Simulation summary

When the Ag2SiO3 (001) (P2_12_12_1)/Ba2ZnAs2 (010) (Ibam) heterojunction is calculated with r2SCAN+rVV10 with HSE06 band edges, the valence-band offset (Ag2SiO3 minus Ba2ZnAs2) is -1.70 eV and the conduction-band offset (Ag2SiO3 minus Ba2ZnAs2) is -0.794 eV.
When the PtS (110) (P4_2/mmc)/PbZrO3 (011) (Pbam) heterojunction is calculated with r2SCAN+rVV10 with HSE06 band edges, the valence-band offset (PtS minus PbZrO3) is 1.29 eV and the conduction-band offset (PtS minus PbZrO3) is -0.674 eV.
We ran r2SCAN+rVV10 with HSE06 band edges on P21/c La2Si2O7(100) on Pnnm CaBr2(100) and found that its valence-band offset (La2Si2O7 minus CaBr2) is -0.529 eV and its conduction-band offset (La2Si2O7 minus CaBr2) is 0.534 eV.
When the Cu3NbSe4 (100) (P-43m)/SrHfO3 (101) (Pnma) heterojunction is calculated with r2SCAN+rVV10 with HSE06 band edges, the valence-band offset (Cu3NbSe4 minus SrHfO3) is 1.14 eV and the conduction-band offset (Cu3NbSe4 minus SrHfO3) is -2.45 eV.